According to transition-state theory on rev-vdW-DF2//r2SCAN+rVV10, the reaction SnCl2(g) + H* → SnHCl2* (insertion in a surface bond) at a surface Si atom on H-saturated Si(001)-(2×1) surface (2.36 nm² cell) (remark: not checked against measurements) has a log10 of the reaction rate per free site (s⁻¹) from the gas phase at 1 Torr and 400 °C of -5.5, a log10 of the reaction rate per free site (s⁻¹) from the gas phase at 1 Torr and 600 °C of -3.8, a log10 of the reaction rate per free site (s⁻¹) from the gas phase at 1 Torr and 800 °C of -2.7, a log10 of the reaction rate per free site (s⁻¹) from the gas phase at 1 Torr and 1000 °C of -1.9, a log10(k<sub>f</sub>/s⁻¹) at 400 °C starting from the adsorbed pre-reaction complex of 1.9 and a log10(k<sub>f</sub>/s⁻¹) at 600 °C starting from the adsorbed pre-reaction complex of 4.4.
At the transition-state theory on ωB97M-V//r2SCAN+rVV10 level, the ligand transfer F* + HCl → Cl* + HF, which hands Cl to a top Si atom (originally bonded to 3 O and 1 F) on amorphous SiO2 with 4.1 F per nm² (1.45 nm² cell) (remark: r2SCAN+rVV10 missed its lab check on barriers; one patch of a glass that a learned potential made) shows a log10 of the reaction rate per free site (s⁻¹) from the gas at 1 Torr and 150 °C of -17.8, a log10 of the reaction rate per free site (s⁻¹) from the gas at 1 Torr and 250 °C of -13.9, a log10 of the reaction rate per free site (s⁻¹) from the gas at 1 Torr and 350 °C of -11.2, a log10 of the rate coefficient in s⁻¹ for crossing the activation barrier from the adsorbed state, 150 °C of -11.5, a log10 of the rate coefficient in s⁻¹ for crossing the activation barrier from the adsorbed state, 250 °C of -7.1 and a log10 of the rate coefficient in s⁻¹ for crossing the activation barrier from the adsorbed state, 350 °C of -4.0.